Computed values

Crystal; Symmetry; Case; Theory; Average outward relaxation of the first-neighbor shell around the defect [Å]; Largest atomic shift in the host crystal [Å]
Zn3CoTi4; P4/mmm; neutral Ti monovacancy (next to 4 Co, 6 Ti and 4 Zn), 32 atoms per supercell; r2SCAN meta-GGA; -0.122; 1.333